DFT results

formula, system, theory, remark, result
underdense amorphous InGaZnO4 of density 5.24 g/cm³, "H atom (neighbours Ga at 1.55 Å (which has 3 O); nearest O at 2.70 and 2.79 Å) at an O vacancy holding two H (charge 0; as two H on metals; the missing O was bonded to 2 Ga and 1 Zn; nearest metals Ga at 1.9 Å, Zn at 2.1 Å, Ga at 2.2 Å, In at 3.4 Å and Ga at 3.7 Å)", HSE06 on r2SCAN geometries, "such values missed their lab check, which had only other elements; a learned potential made the glass", quadrupole coupling C_Q of ²H 0.075 MHz; field-gradient asymmetry η 0.04
amorphous HfO2 with 6.7×10¹⁴ OH/cm², "reaction Hf(NEtMe)4 → HfC12H32N4(H)* (in which the surface's O-H bond parts, with what it took from the surface in brackets; Hf(NEtMe)4 = tetrakis(ethylmethylamido)hafnium) at a full inhibitor layer of bis(dimethylamino)dimethylsilane (bound by SiMe2(NMe2)2 + H* → SiC4H12N* + C2H7N; 1.7 per nm²), 1.19 nm² cell", r2SCAN+rVV10, not checked against measurements; one patch of a glass that a learned potential made, "transition-state energy (relative to the separated reactants) -0.48 eV; activation barrier (from the adsorbed state) 0.54 eV; shift of the transition-state energy by the inhibitor (inhibited less uninhibited surface, each at its best site) 1.13 eV"
a 6-atom Ir cluster on α-cristobalite SiO2(101) with 4.9 F per nm², unreacted with the surface, rev-vdW-DF2, the same calculation in r2SCAN+rVV10 missed its lab check; rests on an intact structure that is metastable against reacting with the surface; the flat form isn't level, energy of the heaped or upright form less the flat-lying form -0.87 eV
elementary step RuO(acac)* → O* + Ru(acac)* over Ru(10-11), acac: acetylacetonate, harmonic transition-state theory on r2SCAN+rVV10//rev-vdW-DF2, "the same calculation in rev-vdW-DF2 missed its lab check on barriers; close to its periodic image, so may depend on the cell's size", "log10 of the backward rate constant in s⁻¹ (300 °C, per site at unit coverages) 7.7"
"initially bare Si(100), with buckled dimers (p(2×2)), then modified (added F: 3.4 per nm²)", "recoil ejection of F from the surface, kick along the outward normal to the F atom, which has 1 F-Si bond to the surface and is outermost, 1.18 nm² cell at 0 K", r2SCAN molecular dynamics, this method missed its lab check on differences between elements' cohesive energies, threshold recoil energy 6.74 eV; ratio of the threshold recoil energy to the frozen-atom removal energy 1.17
"BCC Mo asymmetric tilt GB (Σ3, GB planes (11-1)/(-1-15), tilt axis [1-10])", -, RPBE, not checked against measurements, work of separation 4.80 J/m²